DFT results

formula  space group  method  result
tetragonal CoPd<sub>3</sub>  I4/mmm  DFT (LDA)  m<sub>L</sub> (most magnetic element) 0.110 μ_B
tetragonal Al<sub>4</sub>Hf<sub>2</sub>Zr  I4/mmm  hybrid DFT (HSE06)  calculated energy band gap 0.00 eV